Calculated properties

PBEsol0 predicts that Li2NbO6Ta (#146) (2 GPa) has a calculated band gap of 5.8 eV.